Calculated properties

MS1 gives AgCu4NiSn2 (Pmm2) a density of states within about 0.2 eV of the Fermi energy of 0.355 states/eV per atom.
WC gives rhombohedral elemental bismuth (uniaxial [11$\bar{2}$0] strain of +1.5%, laterally clamped) (remark: doubtful: the k-mesh, or the interpolation on it, may be too coarse) a density of states within about 0.2 eV of the Fermi energy of 0.124 states/eV per atom.
OFR2 predicts that Co$_2$Ni$_4$PdRu (Pmmm, No. 47) has a density of states within about 0.2 eV of the Fermi energy of 1.289 states/eV per atom, a spin polarisation near the Fermi level of -28.26 % and a maximum local spin moment of 1.670 μ_B.
AM05 predicts that CrMoO$_6$V$_2$ (R3, No. 146) (-2.4% equibiaxial strain in (0001)) has a density of states within about 0.2 eV of the Fermi energy of 0.578 states/eV per atom, a spin polarisation near the Fermi level of -12.21 % and a maximum local spin moment of 1.801 μ_B.
DFT (r2SCAN) predicts that CoGe$_3$Pd$_2$Ti$_3$ (Amm2, No. 38) (+0.5% equibiaxial strain in (001)) has a density of states within about 0.2 eV of the Fermi energy of 0.754 states/eV per atom, an energy relative to the unstrained structure of 0.538 meV/atom and a ⟨σ$_∥$⟩ (tension positive) of 1.260 GPa.
DFT (PBEsol) predicts that CoO$_6$PdSr (P312, No. 149) (same cell size and shape as SrRhPdO$_6$) has a density of states within about 0.2 eV of the Fermi energy of 0.552 states/eV per atom, a spin polarisation near the Fermi level of -67.69 % and a maximum local spin moment of 1.216 μ_B.
mBEEF predicts that PtCuGaZn (F-43m) has a density of states within about 0.2 eV of the Fermi energy of 0.264 states/eV per atom and a Fermi velocity averaged over the Fermi surface of 11.82 10⁵ m/s.
DFT (PBEsol) predicts that Al$_4$CoCu$_5$ (P3m1, No. 156) has a density of states within about 0.2 eV of the Fermi energy of 0.477 states/eV per atom, a spin polarisation near the Fermi level of -30.72 % and a maximum local spin moment of 1.751 μ_B.
DFT (PBEsol) predicts that Ir$_3$Sc$_4$ (R$\bar{3}$m, No. 166) (-1% [11$\bar{2}$0] uniaxial strain) has a density of states within about 0.2 eV of the Fermi energy of 0.568 states/eV per atom, an energy relative to the unstrained structure of 0.757 meV/atom and a uniaxial stress σ (positive in tension) of -1.359 GPa.
BEEF-vdW gives Co$_5$Fe$_2$MnPt$_2$ (P4/mmm, No. 123) a density of states within about 0.2 eV of the Fermi energy of 0.857 states/eV per atom, a spin polarisation near the Fermi level of -55.65 % and a maximum local spin moment of 3.287 μ_B.
DFT (r2SCAN) predicts that Al$_4$CoNi$_3$ (P4/mmm, No. 123) has a density of states within about 0.2 eV of the Fermi energy of 0.354 states/eV per atom, a spin polarisation near the Fermi level of -6.45 % and a maximum local spin moment of 1.054 μ_B.
DFT (r2SCAN) predicts that InPd$_5$Sb (P4/mmm, No. 123) has a density of states within about 0.2 eV of the Fermi energy of 0.189 states/eV per atom.